DFT results

Calculations on the (01-2) surface of K2Te3O7 (P-1) with r²SCAN yield a γ_surf of 0.19 J m-2.
Calculations on the (10-1) surface of Mo2Sr5N7 (P-1) with r²SCAN+rVV10 yield a γ_surf of 1.07 J m-2.